Relaxed structures from a DFT study of SiH2I2 adsorbed on hydroxylated wurtzite ZnO(0001), with 5.6 bridging OH per nm²

They can include metastable forms and reference structures, such as a clean host or a free molecule. Learned potentials proposed many of the starting structures, and made any amorphous part.

A slab (H14I2O54SiZn48), relaxed in r2SCAN+rVV10 with the first 54 atoms held:
119
Lattice="11.174 0 0 -5.587 9.677 0 0 0 33" pbc="T T F"
H 0.863 1.576 5
H 6.45 1.576 5
H 0.863 4.802 5
H 6.45 4.801 5
H 0.863 8.027 5
H 6.45 8.027 5
O 0.86 1.577 5.964
O 6.447 1.577 5.964
O 3.672 3.197 5.997
O 9.259 3.197 5.997
O 0.86 4.803 5.964
O 6.447 4.803 5.964
O -1.915 6.423 5.997
O 3.672 6.423 5.997
O 0.86 8.028 5.964
O 6.447 8.029 5.964
O -1.915 9.648 5.997
O 3.672 9.649 5.997
Zn 4.475 1.585 6.592
Zn 10.062 1.585 6.592
Zn 1.898 3.19 6.626
Zn 7.486 3.19 6.626
Zn -1.112 4.81 6.592
Zn 4.475 4.81 6.592
Zn -3.688 6.416 6.626
Zn 1.899 6.416 6.626
Zn -1.112 8.036 6.592
Zn 4.475 8.036 6.592
Zn -3.688 9.642 6.626
Zn 1.898 9.642 6.626
O 4.606 1.587 8.586
O 10.193 1.587 8.586
O 1.752 3.179 8.559
O 7.339 3.179 8.559
O -0.981 4.812 8.586
O 4.606 4.812 8.586
O 1.752 6.405 8.559
O 7.339 6.405 8.559
O -0.981 8.038 8.586
O 4.606 8.038 8.586
O -3.836 9.63 8.559
O 1.752 9.63 8.559
Zn 3.638 3.2 9.166
Zn 9.225 3.2 9.166
Zn -1.949 6.425 9.166
Zn 3.638 6.425 9.166
Zn -1.949 9.651 9.166
Zn 3.638 9.651 9.166
Zn 0.864 1.565 9.272
Zn 6.451 1.565 9.272
Zn 0.864 4.791 9.272
Zn 6.451 4.79 9.272
Zn 0.864 8.016 9.272
Zn 6.451 8.016 9.272
O 3.604 3.199 11.139
O 9.164 3.212 11.141
O -1.961 6.42 11.142
O 3.609 6.447 11.117
O -1.966 9.596 11.137
O 3.613 9.655 11.125
O 0.887 1.538 11.236
O 6.45 1.578 11.208
O 6.419 4.809 11.21
O 6.456 8.014 11.21
O 0.878 8.068 11.222
O 0.887 4.783 11.272
Zn 4.55 1.557 11.697
Zn 10.136 1.59 11.702
Zn -1.047 4.807 11.739
Zn 4.529 4.838 11.76
Zn -1.003 8.011 11.809
Zn 4.562 8.046 11.759
Zn 1.809 3.129 11.895
Zn 7.317 3.201 11.897
Zn 7.371 6.402 11.891
Zn 1.814 6.475 11.873
Zn -3.773 9.581 11.917
Zn 1.809 9.676 11.928
O 4.461 1.547 13.615
O 10.142 1.678 13.634
O -0.993 4.773 13.728
O 4.401 4.879 13.687
O 4.556 8.086 13.68
O 7.393 6.36 13.832
O -0.943 7.937 13.766
O 7.445 0.105 13.89
O 7.253 3.23 13.868
O 1.772 6.477 13.855
O -3.737 9.525 13.904
O 1.767 3.094 13.994
Zn 0.884 4.815 14.056
Zn 9.146 3.194 14.245
Zn 3.729 3.186 14.344
Zn 9.324 0.022 14.435
Zn 0.753 1.418 14.419
Zn -1.932 6.388 14.402
Zn -1.843 9.577 14.414
Zn 3.696 6.531 14.532
Zn 6.227 1.614 14.556
Zn 6.222 4.836 14.563
Zn 6.341 7.95 14.565
Zn 0.865 8.192 14.605
O 5.345 0.043 15.678
O 10.903 0.227 15.703
O 5.276 3.192 15.712
O 5.513 6.422 15.693
O -1.938 3.442 16.296
O -1.664 5.984 16.323
H -1.835 4.45 16.402
H 5.298 0.001 16.637
H 10.744 0.346 16.643
H 5.396 6.508 16.644
H 5.094 3.171 16.656
H 8.417 3.203 16.743
I 2.473 7.701 16.83
I -3.279 8.745 17.436
Si -1.687 6.826 17.676
H -0.415 7.486 18.043
H -2.225 6.043 18.816

A slab (H14I2O54SiZn48), relaxed in r2SCAN+rVV10 with the first 54 atoms held:
119
Lattice="11.174 0 0 -5.587 9.677 0 0 0 33" pbc="T T F"
H 0.863 1.576 5
H 6.45 1.576 5
H 0.863 4.802 5
H 6.45 4.801 5
H 0.863 8.027 5
H 6.45 8.027 5
O 0.86 1.577 5.964
O 6.447 1.577 5.964
O 3.672 3.197 5.997
O 9.259 3.197 5.997
O 0.86 4.803 5.964
O 6.447 4.803 5.964
O -1.915 6.423 5.997
O 3.672 6.423 5.997
O 0.86 8.028 5.964
O 6.447 8.029 5.964
O -1.915 9.648 5.997
O 3.672 9.649 5.997
Zn 4.475 1.585 6.592
Zn 10.062 1.585 6.592
Zn 1.898 3.19 6.626
Zn 7.486 3.19 6.626
Zn -1.112 4.81 6.592
Zn 4.475 4.81 6.592
Zn -3.688 6.416 6.626
Zn 1.899 6.416 6.626
Zn -1.112 8.036 6.592
Zn 4.475 8.036 6.592
Zn -3.688 9.642 6.626
Zn 1.898 9.642 6.626
O 4.606 1.587 8.586
O 10.193 1.587 8.586
O 1.752 3.179 8.559
O 7.339 3.179 8.559
O -0.981 4.812 8.586
O 4.606 4.812 8.586
O 1.752 6.405 8.559
O 7.339 6.405 8.559
O -0.981 8.038 8.586
O 4.606 8.038 8.586
O -3.836 9.63 8.559
O 1.752 9.63 8.559
Zn 3.638 3.2 9.166
Zn 9.225 3.2 9.166
Zn -1.949 6.425 9.166
Zn 3.638 6.425 9.166
Zn -1.949 9.651 9.166
Zn 3.638 9.651 9.166
Zn 0.864 1.565 9.272
Zn 6.451 1.565 9.272
Zn 0.864 4.791 9.272
Zn 6.451 4.79 9.272
Zn 0.864 8.016 9.272
Zn 6.451 8.016 9.272
O 3.598 3.181 11.13
O 9.173 3.216 11.129
O -2.01 6.441 11.13
O 3.568 6.433 11.143
O -1.963 9.615 11.129
O 3.627 9.664 11.118
O 0.9 1.557 11.229
O 6.467 1.595 11.219
O 6.443 4.782 11.216
O 6.451 8.019 11.207
O 0.901 4.798 11.251
O 0.877 8.026 11.25
Zn 4.56 1.563 11.713
Zn 10.154 1.61 11.68
Zn -1.034 4.833 11.671
Zn 4.54 4.813 11.703
Zn 4.557 8.037 11.721
Zn -1.031 8.016 11.78
Zn 1.804 3.163 11.923
Zn 7.334 6.401 11.911
Zn -3.772 9.595 11.91
Zn 1.811 9.667 11.879
Zn 7.364 3.199 11.962
Zn 1.778 6.426 11.978
O 4.52 1.538 13.636
O 10.184 1.696 13.615
O 4.446 4.823 13.625
O -1.026 4.902 13.597
O 4.528 8.068 13.647
O -1.018 7.959 13.74
O 7.493 0.049 13.841
O 7.27 6.376 13.87
O -3.736 9.545 13.881
O 1.802 3.112 13.97
O 7.399 3.221 13.955
O 1.732 6.439 14.064
Zn 9.361 0.054 14.314
Zn 3.736 3.165 14.342
Zn -1.864 3.276 14.312
Zn -2.033 6.412 14.325
Zn 0.79 1.44 14.385
Zn 0.742 4.724 14.408
Zn 3.696 6.46 14.371
Zn 0.802 8.201 14.469
Zn -1.832 9.607 14.454
Zn 6.305 1.625 14.573
Zn 6.211 4.817 14.601
Zn 6.284 7.993 14.627
O 5.54 0.029 15.625
O 10.903 0.147 15.671
O 5.289 3.235 15.686
O 5.248 6.451 15.71
O -0.498 3.763 15.829
H -1.334 5.029 16.252
O -1.836 5.909 16.291
H 10.786 0.169 16.625
H -0.241 3.197 16.563
H 5.201 3.197 16.643
H 0.214 7.116 16.552
H 0.007 9.671 16.599
H 5.182 6.47 16.669
I -3.012 8.582 17.118
Si -1.024 6.973 17.384
H -1.04 6.125 18.59
I 0.283 8.882 18.954

A slab (H14I2O54SiZn48), relaxed in r2SCAN+rVV10 with the first 54 atoms held:
119
Lattice="11.174 0 0 -5.587 9.677 0 0 0 33" pbc="T T F"
H 0.863 1.576 5
H 6.45 1.576 5
H 0.863 4.802 5
H 6.45 4.801 5
H 0.863 8.027 5
H 6.45 8.027 5
O 0.86 1.577 5.964
O 6.447 1.577 5.964
O 3.672 3.197 5.997
O 9.259 3.197 5.997
O 0.86 4.803 5.964
O 6.447 4.803 5.964
O -1.915 6.423 5.997
O 3.672 6.423 5.997
O 0.86 8.028 5.964
O 6.447 8.029 5.964
O -1.915 9.648 5.997
O 3.672 9.649 5.997
Zn 4.475 1.585 6.592
Zn 10.062 1.585 6.592
Zn 1.898 3.19 6.626
Zn 7.486 3.19 6.626
Zn -1.112 4.81 6.592
Zn 4.475 4.81 6.592
Zn -3.688 6.416 6.626
Zn 1.899 6.416 6.626
Zn -1.112 8.036 6.592
Zn 4.475 8.036 6.592
Zn -3.688 9.642 6.626
Zn 1.898 9.642 6.626
O 4.606 1.587 8.586
O 10.193 1.587 8.586
O 1.752 3.179 8.559
O 7.339 3.179 8.559
O -0.981 4.812 8.586
O 4.606 4.812 8.586
O 1.752 6.405 8.559
O 7.339 6.405 8.559
O -0.981 8.038 8.586
O 4.606 8.038 8.586
O -3.836 9.63 8.559
O 1.752 9.63 8.559
Zn 3.638 3.2 9.166
Zn 9.225 3.2 9.166
Zn -1.949 6.425 9.166
Zn 3.638 6.425 9.166
Zn -1.949 9.651 9.166
Zn 3.638 9.651 9.166
Zn 0.864 1.565 9.272
Zn 6.451 1.565 9.272
Zn 0.864 4.791 9.272
Zn 6.451 4.79 9.272
Zn 0.864 8.016 9.272
Zn 6.451 8.016 9.272
O 9.2 0.01 11.125
O 3.598 3.149 11.143
O 9.187 3.231 11.138
O 3.612 6.415 11.111
O -1.96 9.635 11.137
O 0.874 1.567 11.219
O 6.455 1.589 11.216
O 6.446 4.809 11.208
O -1.969 6.426 11.18
O 0.877 8.047 11.243
O 6.446 7.986 11.195
O 0.877 4.761 11.254
Zn 10.145 1.622 11.738
Zn 4.545 4.782 11.706
Zn 4.546 8.049 11.688
Zn 4.573 1.562 11.795
Zn -1.028 4.805 11.785
Zn 1.803 6.408 11.841
Zn -1.023 8.046 11.784
Zn -3.806 9.598 11.832
Zn 7.394 0.008 11.91
Zn 1.807 3.138 11.949
Zn 7.358 3.205 11.907
Zn 7.35 6.4 11.928
O 4.447 4.766 13.619
O 4.47 8.084 13.601
O 4.594 1.491 13.74
O 10.17 1.727 13.672
O -0.984 4.841 13.78
O 1.824 6.402 13.827
O -0.993 8.055 13.777
O -3.833 9.495 13.765
O 7.433 0.062 13.896
O 7.34 3.265 13.857
O 7.345 6.393 13.916
O 1.798 3.07 14.001
Zn 0.893 4.766 14.343
Zn -1.955 6.446 14.283
Zn 3.728 6.434 14.303
Zn 0.912 8.084 14.346
Zn 9.331 0.067 14.353
Zn 9.201 3.243 14.431
Zn -1.99 9.632 14.409
Zn 0.784 1.391 14.481
Zn 3.738 3.125 14.453
Zn 6.386 1.698 14.619
Zn 6.217 4.825 14.591
Zn 6.225 8.007 14.567
O 10.91 0.002 15.629
O 5.298 3.348 15.722
O 5.269 6.478 15.662
H -1.469 6.58 16.134
O 0.767 7.854 16.289
O 0.648 5.19 16.386
O 6.401 0.812 16.482
H 0.851 9.496 16.514
H 10.851 0.181 16.573
H 5.15 6.52 16.615
H 5.217 3.384 16.679
H 0.15 4.42 16.748
Si -0.092 6.639 16.826
I 2.959 0.648 16.884
H 5.546 1.023 16.892
I 9.298 3.052 17.022
H -0.352 6.611 18.278

A slab (H14I2O54SiZn48), relaxed in r2SCAN+rVV10 with the first 54 atoms held:
119
Lattice="11.174 0 0 -5.587 9.677 0 0 0 33" pbc="T T F"
H 0.863 1.576 5
H 6.45 1.576 5
H 0.863 4.802 5
H 6.45 4.801 5
H 0.863 8.027 5
H 6.45 8.027 5
O 0.86 1.577 5.964
O 6.447 1.577 5.964
O 3.672 3.197 5.997
O 9.259 3.197 5.997
O 0.86 4.803 5.964
O 6.447 4.803 5.964
O -1.915 6.423 5.997
O 3.672 6.423 5.997
O 0.86 8.028 5.964
O 6.447 8.029 5.964
O -1.915 9.648 5.997
O 3.672 9.649 5.997
Zn 4.475 1.585 6.592
Zn 10.062 1.585 6.592
Zn 1.898 3.19 6.626
Zn 7.486 3.19 6.626
Zn -1.112 4.81 6.592
Zn 4.475 4.81 6.592
Zn -3.688 6.416 6.626
Zn 1.899 6.416 6.626
Zn -1.112 8.036 6.592
Zn 4.475 8.036 6.592
Zn -3.688 9.642 6.626
Zn 1.898 9.642 6.626
O 4.606 1.587 8.586
O 10.193 1.587 8.586
O 1.752 3.179 8.559
O 7.339 3.179 8.559
O -0.981 4.812 8.586
O 4.606 4.812 8.586
O 1.752 6.405 8.559
O 7.339 6.405 8.559
O -0.981 8.038 8.586
O 4.606 8.038 8.586
O -3.836 9.63 8.559
O 1.752 9.63 8.559
Zn 3.638 3.2 9.166
Zn 9.225 3.2 9.166
Zn -1.949 6.425 9.166
Zn 3.638 6.425 9.166
Zn -1.949 9.651 9.166
Zn 3.638 9.651 9.166
Zn 0.864 1.565 9.272
Zn 6.451 1.565 9.272
Zn 0.864 4.791 9.272
Zn 6.451 4.79 9.272
Zn 0.864 8.016 9.272
Zn 6.451 8.016 9.272
O 3.599 0.007 11.139
O 3.607 3.227 11.117
O 9.235 3.162 11.142
O -1.974 6.38 11.147
O 3.613 6.436 11.125
O 0.879 1.581 11.239
O 6.428 1.577 11.213
O 0.875 4.817 11.2
O 6.491 4.784 11.226
O 0.832 8.073 11.189
O 3.595 9.603 11.155
O 6.47 8.008 11.273
Zn 10.145 1.528 11.739
Zn 4.569 4.821 11.714
Zn -1.056 8.039 11.698
Zn 4.538 1.631 11.781
Zn -0.997 4.78 11.777
Zn 1.762 6.46 11.828
Zn 4.552 8.01 11.809
Zn 7.403 3.144 11.867
Zn 1.806 3.23 11.902
Zn 7.4 6.378 11.932
Zn -3.788 9.648 11.902
Zn 1.753 9.65 11.923
O 4.641 4.914 13.635
O -1.188 8.049 13.616
O 10.163 1.415 13.704
O 4.44 1.742 13.712
O -0.943 4.706 13.726
O 1.71 6.615 13.743
O 7.482 3.077 13.838
O 4.58 7.952 13.793
O 7.28 0.015 13.881
O 1.785 3.263 13.858
O 7.427 6.307 13.993
O -3.804 9.666 13.952
Zn 3.719 0.046 14.332
Zn 0.824 1.664 14.337
Zn 9.351 3.094 14.313
Zn 3.545 6.379 14.35
Zn 6.413 4.632 14.376
Zn -1.794 6.35 14.358
Zn 6.447 7.971 14.366
Zn 3.564 9.551 14.387
Zn 3.685 3.415 14.544
Zn 0.608 8.098 14.541
Zn 6.236 1.599 14.599
Zn 0.916 4.979 14.632
O 5.249 0.002 15.689
O 5.536 3.294 15.697
O 2.803 5.012 15.686
O -0.234 6.467 15.66
O 3.674 9.075 16.302
O 6.038 8.12 16.378
H 5.088 8.495 16.432
H 2.814 5.138 16.64
H -0.253 6.512 16.621
H -0.387 9.571 16.644
I -0.328 2.761 16.667
H 5.569 3.364 16.655
H -4.586 8.726 16.885
H 7.577 1.145 17.196
Si 8.486 0.022 17.551
I 1.366 7.982 18.561
H 9.353 0.364 18.698

A slab (H14I2O54SiZn48), relaxed in r2SCAN+rVV10 with the first 54 atoms held:
119
Lattice="11.174 0 0 -5.587 9.677 0 0 0 33" pbc="T T F"
H 0.863 1.576 5
H 6.45 1.576 5
H 0.863 4.802 5
H 6.45 4.801 5
H 0.863 8.027 5
H 6.45 8.027 5
O 0.86 1.577 5.964
O 6.447 1.577 5.964
O 3.672 3.197 5.997
O 9.259 3.197 5.997
O 0.86 4.803 5.964
O 6.447 4.803 5.964
O -1.915 6.423 5.997
O 3.672 6.423 5.997
O 0.86 8.028 5.964
O 6.447 8.029 5.964
O -1.915 9.648 5.997
O 3.672 9.649 5.997
Zn 4.475 1.585 6.592
Zn 10.062 1.585 6.592
Zn 1.898 3.19 6.626
Zn 7.486 3.19 6.626
Zn -1.112 4.81 6.592
Zn 4.475 4.81 6.592
Zn -3.688 6.416 6.626
Zn 1.899 6.416 6.626
Zn -1.112 8.036 6.592
Zn 4.475 8.036 6.592
Zn -3.688 9.642 6.626
Zn 1.898 9.642 6.626
O 4.606 1.587 8.586
O 10.193 1.587 8.586
O 1.752 3.179 8.559
O 7.339 3.179 8.559
O -0.981 4.812 8.586
O 4.606 4.812 8.586
O 1.752 6.405 8.559
O 7.339 6.405 8.559
O -0.981 8.038 8.586
O 4.606 8.038 8.586
O -3.836 9.63 8.559
O 1.752 9.63 8.559
Zn 3.638 3.2 9.166
Zn 9.225 3.2 9.166
Zn -1.949 6.425 9.166
Zn 3.638 6.425 9.166
Zn -1.949 9.651 9.166
Zn 3.638 9.651 9.166
Zn 0.864 1.565 9.272
Zn 6.451 1.565 9.272
Zn 0.864 4.791 9.272
Zn 6.451 4.79 9.272
Zn 0.864 8.016 9.272
Zn 6.451 8.016 9.272
O 9.225 3.221 11.138
O 3.649 6.409 11.127
O 3.606 9.63 11.137
O 0.848 1.578 11.202
O 6.496 1.556 11.239
O 3.612 3.159 11.153
O 0.812 4.756 11.193
O 6.47 4.804 11.227
O -1.972 6.448 11.162
O 0.844 8.024 11.213
O 6.445 8.072 11.215
O -1.936 9.65 11.163
Zn 4.559 4.775 11.716
Zn 1.772 6.37 11.737
Zn 4.603 1.577 11.791
Zn 10.13 1.579 11.752
Zn -1.048 4.831 11.841
Zn 7.364 6.461 11.847
Zn -1.024 8.037 11.838
Zn 4.557 8.043 11.776
Zn 1.806 0.006 11.872
Zn 1.759 3.182 11.899
Zn 7.418 3.183 11.869
Zn 1.806 9.59 11.925
O 1.79 6.246 13.644
O 10.059 1.566 13.675
O 4.591 4.738 13.685
O 4.532 7.982 13.735
O 1.841 0.074 13.829
O 4.719 1.587 13.77
O 1.751 3.17 13.845
O -1.124 4.919 13.796
O 7.25 6.533 13.831
O -0.997 8.05 13.831
O 7.424 3.238 13.86
O 1.798 9.465 13.911
Zn 3.626 6.358 14.186
Zn 3.62 3.131 14.33
Zn 6.426 4.837 14.252
Zn 3.699 0.015 14.389
Zn 6.548 1.527 14.449
Zn 9.323 3.194 14.509
Zn -2.029 6.492 14.472
Zn 0.869 7.788 14.454
Zn 6.372 8.203 14.476
Zn 3.711 9.638 14.514
Zn 0.681 1.611 14.57
Zn 0.732 4.783 14.614
O -0.171 3.212 15.712
O 5.461 9.592 15.684
O 0.898 6.43 15.99
H 5.711 4.981 16.19
O 3.451 5.948 16.213
O 3.913 0.616 16.318
O 3.819 3.239 16.285
H 2.458 6.09 16.365
H 3.871 1.596 16.511
H 5.403 9.533 16.642
H -0.309 3.195 16.664
H 0.247 6.524 16.697
I 7.812 1.55 16.771
Si 4.342 4.657 16.791
H 3.52 0.092 17.027
I -2.71 6.982 16.951
H 4.452 4.762 18.26

A slab (H14I2O54SiZn48), relaxed in r2SCAN+rVV10 with the first 54 atoms held:
119
Lattice="11.174 0 0 -5.587 9.677 0 0 0 33" pbc="T T F"
H 0.863 1.576 5
H 6.45 1.576 5
H 0.863 4.802 5
H 6.45 4.801 5
H 0.863 8.027 5
H 6.45 8.027 5
O 0.86 1.577 5.964
O 6.447 1.577 5.964
O 3.672 3.197 5.997
O 9.259 3.197 5.997
O 0.86 4.803 5.964
O 6.447 4.803 5.964
O -1.915 6.423 5.997
O 3.672 6.423 5.997
O 0.86 8.028 5.964
O 6.447 8.029 5.964
O -1.915 9.648 5.997
O 3.672 9.649 5.997
Zn 4.475 1.585 6.592
Zn 10.062 1.585 6.592
Zn 1.898 3.19 6.626
Zn 7.486 3.19 6.626
Zn -1.112 4.81 6.592
Zn 4.475 4.81 6.592
Zn -3.688 6.416 6.626
Zn 1.899 6.416 6.626
Zn -1.112 8.036 6.592
Zn 4.475 8.036 6.592
Zn -3.688 9.642 6.626
Zn 1.898 9.642 6.626
O 4.606 1.587 8.586
O 10.193 1.587 8.586
O 1.752 3.179 8.559
O 7.339 3.179 8.559
O -0.981 4.812 8.586
O 4.606 4.812 8.586
O 1.752 6.405 8.559
O 7.339 6.405 8.559
O -0.981 8.038 8.586
O 4.606 8.038 8.586
O -3.836 9.63 8.559
O 1.752 9.63 8.559
Zn 3.638 3.2 9.166
Zn 9.225 3.2 9.166
Zn -1.949 6.425 9.166
Zn 3.638 6.425 9.166
Zn -1.949 9.651 9.166
Zn 3.638 9.651 9.166
Zn 0.864 1.565 9.272
Zn 6.451 1.565 9.272
Zn 0.864 4.791 9.272
Zn 6.451 4.79 9.272
Zn 0.864 8.016 9.272
Zn 6.451 8.016 9.272
O 3.595 0.021 11.143
O 9.213 3.198 11.114
O 3.632 6.395 11.143
O -1.971 6.457 11.128
O 0.857 1.578 11.197
O 3.619 3.195 11.158
O 0.861 4.776 11.193
O 6.498 4.819 11.223
O 0.868 8.022 11.227
O 6.435 8.04 11.224
O 3.6 9.586 11.157
O 6.453 1.545 11.262
Zn 10.136 1.559 11.693
Zn -1.03 4.828 11.72
Zn 4.597 4.794 11.745
Zn -1.045 8.08 11.719
Zn 4.548 1.598 11.818
Zn 1.786 6.373 11.838
Zn 4.563 7.993 11.824
Zn 1.766 3.176 11.905
Zn 7.405 3.185 11.85
Zn 7.393 6.461 11.909
Zn 1.799 9.603 11.936
Zn -3.826 9.657 11.905
O 10.044 1.538 13.605
O -1.066 4.881 13.64
O 4.706 4.761 13.704
O -1.055 8.203 13.658
O 4.574 1.654 13.824
O 7.458 3.164 13.83
O 1.772 6.322 13.787
O 4.534 7.882 13.8
O 1.722 0.037 13.858
O 1.746 3.16 13.852
O -3.746 6.54 13.881
O 1.778 9.54 14.006
Zn -1.818 3.218 14.316
Zn 3.581 0.047 14.414
Zn 6.454 1.573 14.353
Zn 3.603 3.269 14.371
Zn 6.541 4.848 14.384
Zn 3.628 6.273 14.361
Zn -1.849 6.519 14.356
Zn 0.739 7.875 14.388
Zn 3.723 9.592 14.399
Zn 0.636 1.609 14.582
Zn 0.704 4.782 14.635
Zn 6.349 8.148 14.626
O -0.236 6.552 15.646
O 10.83 0.088 15.702
O -0.271 3.224 15.655
O 6.912 4.771 16.298
O 6.329 2.1 16.351
O 6.551 7.352 16.538
H -0.404 3.202 16.607
I 3.177 4.831 16.647
H 6.723 6.367 16.574
H -0.326 6.738 16.586
H 5.21 9.631 16.653
H 5.559 1.688 16.787
I 3.635 0.025 17.038
H -3.89 7.793 16.993
H 8.515 2.981 17.125
Si 7.087 3.411 17.11
H 6.537 3.447 18.484

A slab (H12O54Zn48), relaxed in r2SCAN+rVV10 with the first 54 atoms held:
114
Lattice="11.174 0 0 -5.587 9.677 0 0 0 29" pbc="T T F"
H 0.863 1.576 5
H 6.45 1.576 5
H 0.863 4.802 5
H 6.45 4.801 5
H 0.863 8.027 5
H 6.45 8.027 5
O 0.86 1.577 5.964
O 6.447 1.577 5.964
O 3.672 3.197 5.997
O 9.259 3.197 5.997
O 0.86 4.803 5.964
O 6.447 4.803 5.964
O -1.915 6.423 5.997
O 3.672 6.423 5.997
O 0.86 8.028 5.964
O 6.447 8.029 5.964
O -1.915 9.648 5.997
O 3.672 9.649 5.997
Zn 4.475 1.585 6.592
Zn 10.062 1.585 6.592
Zn 1.898 3.19 6.626
Zn 7.486 3.19 6.626
Zn -1.112 4.81 6.592
Zn 4.475 4.81 6.592
Zn -3.688 6.416 6.626
Zn 1.899 6.416 6.626
Zn -1.112 8.036 6.592
Zn 4.475 8.036 6.592
Zn -3.688 9.642 6.626
Zn 1.898 9.642 6.626
O 4.606 1.587 8.586
O 10.193 1.587 8.586
O 1.752 3.179 8.559
O 7.339 3.179 8.559
O -0.981 4.812 8.586
O 4.606 4.812 8.586
O 1.752 6.405 8.559
O 7.339 6.405 8.559
O -0.981 8.038 8.586
O 4.606 8.038 8.586
O -3.836 9.63 8.559
O 1.752 9.63 8.559
Zn 3.638 3.2 9.166
Zn 9.225 3.2 9.166
Zn -1.949 6.425 9.166
Zn 3.638 6.425 9.166
Zn -1.949 9.651 9.166
Zn 3.638 9.651 9.166
Zn 0.864 1.565 9.272
Zn 6.451 1.565 9.272
Zn 0.864 4.791 9.272
Zn 6.451 4.79 9.272
Zn 0.864 8.016 9.272
Zn 6.451 8.016 9.272
O 3.593 3.236 11.146
O 9.192 3.152 11.136
O 3.581 6.433 11.122
O 3.606 9.625 11.116
O -1.949 9.657 11.127
O 0.873 1.588 11.231
O 6.47 1.57 11.212
O 0.85 4.753 11.207
O -2.004 6.425 11.152
O 0.866 8.032 11.197
O 6.5 8.026 11.239
O 6.459 4.804 11.267
Zn 4.565 1.616 11.692
Zn -1.048 4.791 11.694
Zn -1.013 8.033 11.749
Zn 4.57 8.031 11.697
Zn 10.142 1.535 11.762
Zn 4.536 4.849 11.753
Zn 7.385 3.16 11.906
Zn 1.732 6.395 11.855
Zn 1.796 9.621 11.919
Zn -3.762 9.673 11.88
Zn 1.785 3.188 11.973
Zn 7.375 6.413 11.972
O 4.565 1.704 13.623
O -1.145 4.761 13.621
O 4.645 7.974 13.622
O 10.104 1.431 13.699
O 4.504 4.984 13.717
O -1.006 8.04 13.68
O 1.636 6.318 13.785
O 1.922 0.051 13.862
O 7.399 3.131 13.919
O 1.801 9.632 13.858
O 1.811 3.185 13.977
O 7.351 6.413 14.081
Zn 3.822 0.029 14.301
Zn 9.316 3.095 14.31
Zn 3.488 6.553 14.286
Zn 3.723 3.292 14.362
Zn 6.322 4.711 14.415
Zn -1.836 6.426 14.351
Zn 6.421 8.173 14.371
Zn 6.331 1.513 14.479
Zn 0.627 4.772 14.541
Zn 3.684 9.47 14.505
Zn 0.709 1.559 14.579
Zn 0.817 7.998 14.695
O 5.352 0.081 15.703
O -0.303 3.148 15.698
O 5.298 3.436 15.73
O -0.294 6.368 15.73
O 2.797 7.891 15.711
O 5.563 9.537 15.715
H 5.212 0.238 16.64
H -0.428 3.166 16.65
H 5.187 3.586 16.672
H -0.421 6.315 16.681
H 2.946 7.801 16.655
H 5.568 9.464 16.673
